Simulation summary

formula & space group & system & theory & remark & thermopower at 300 K for a doping level of 1e+18 cm⁻³ [μV/K] & thermopower at 300 K for a doping level of 1e+19 cm⁻³ [μV/K] & thermopower at 300 K for a doping level of 1e+20 cm⁻³ [μV/K] & thermopower at 300 K for a doping level of 1e+21 cm⁻³ [μV/K] \\
\hline
Ca3AsBr3 & Pm-3m, #221 & electrons & HSE06+SOC & - & -512 & -316 & -138 & -39 \\
CaAg2O4 & I41/a & holes & r2SCAN+SOC & The undoped crystal's own electrons and holes change the coefficient by 10 μV/K or more up to 10¹⁸ per cm³ at 900 K, and the second set's often at heavier doping and lower temperature too. Those values hang on the gap, and on giving electrons and holes the same relaxation time. r2SCAN usually makes a gap too narrow. HSE06 gives these bands a gap of 2.48 eV & 786 & 588 & 389 & 189 \\
Ag2CdSiTe2Se2 & Fmm2, #42 & holes & r2SCAN+SOC & The undoped crystal's own electrons and holes change the coefficient by 10 μV/K or more up to 10¹⁸ per cm³ at 600 K and up to 10¹⁹ at 900 K, and the second set's often at heavier doping and lower temperature too. Those values, of which some even have their sign reversed, hang on the gap, and on giving electrons and holes the same relaxation time. r2SCAN usually makes a gap too narrow. HSE06 gives these bands a gap of 0.91 eV & 509 & 317 & 160 & 54 \\
BaCa2P2 & P-3m1, #164 & electrons & r2SCAN+SOC & - & -535 & -338 & -156 & -43 \\